Computed values

Compound; System; Method; Remark; Result
rocksalt MgO; (111) film at 0% biaxial strain, space group Fm-3m; r2SCAN+rVV10; not checked against measurements; "mean bond length of Mg 2.093 Å; shortest bond of Mg 2.093 Å; effective coordination number of Mg 6; largest displacement of Mg from its ideal site 0.00 Å; largest displacement of O from its ideal site 0.00 Å"
180° domain wall on the (11-20) plane in wurtzite MgSe; armchair-oriented inversion boundary; r2SCAN+rVV10; -; "mean bond length of Mg (inside a domain) 2.567 Å; mean bond length of Mg (at the wall) 2.566 Å; mean bond length of Mg (at the moving wall's transition state) 2.558 Å"
oxygen-deficient brookite TiO2 with 1 O vacancy and 1 Ti-site Mg per 8 f.u.; minimum-energy configuration among those examined, symmetry P1, at zero applied stress; r2SCAN+rVV10; "not checked against measurements; the brookite cell's phonons weren't tested"; "mean bond length of Mg 2.062 Å; effective coordination number of Mg 5.9; mean bond length of Ti 1.904 Å; effective coordination number of Ti 5"
Be-alloyed rock-salt MgO containing 1 Be in place of Mg per 16 formula units; (111) layer biaxially strained by 0%, R3m space group; r2SCAN+rVV10; not checked against measurements; "mean bond length of Mg 2.087 Å; shortest bond of Mg 2.029 Å; effective coordination number of Mg 5.9; largest displacement of Mg from its ideal site 0.09 Å; mean bond length of Be 1.671 Å; shortest bond of Be 1.671 Å"
rock-salt MgO; (111) film clamped to the lattice of TiN, space group R-3m; r2SCAN+rVV10; "not checked against measurements; functionals give different space groups"; "mean bond length of Mg 2.104 Å; shortest bond of Mg 2.104 Å; effective coordination number of Mg 6; largest displacement of Mg from its ideal site 0.00 Å; largest displacement of O from its ideal site 0.00 Å"
rock-salt MgO with 1 Be for Mg in 16 formula units; (001) film clamped to the lattice of NbN, space group Cm; r2SCAN+rVV10; not checked against measurements; "mean bond length of Mg 2.116 Å; shortest bond of Mg 1.985 Å; effective coordination number of Mg 5.5; largest displacement of Mg from its ideal site 0.14 Å; mean bond length of Be 1.646 Å; shortest bond of Be 1.637 Å"
rocksalt MgO/BeO (001) superlattice; 4 and 2 cation planes in turn, stress-free, space group Pmn21; r2SCAN+rVV10; "not checked against measurements; the rock-salt cell is probably only metastable"; "mean bond length of Mg 2.088 Å; shortest bond of Mg 1.950 Å; effective coordination number of Mg 5.9; largest displacement of Mg from its ideal site 0.31 Å; mean bond length of Be 1.653 Å; shortest bond of Be 1.610 Å"
180° domain wall on the (10-10) plane in wurtzite MgTe; zigzag polarity inversion boundary (IDB*); r2SCAN+rVV10; -; "mean bond length of Mg (inside a domain) 2.790 Å; mean bond length of Mg (at the wall) 2.787 Å; mean bond length of Mg (at the moving wall's transition state) 2.771 Å"
(Mg, F) co-doped anatase TiO2 (1 Mg_Ti + 2 F_O in 16 f.u.); minimum-energy configuration among those examined, symmetry C2, at zero applied stress; r2SCAN+rVV10; not checked against measurements; "mean bond length of Mg 1.976 Å; shortest bond of Mg 1.934 Å; effective coordination number of Mg 5.8; largest displacement of Mg from its ideal site 0.01 Å; mean bond length of Ti 1.941 Å; shortest bond of Ti 1.780 Å"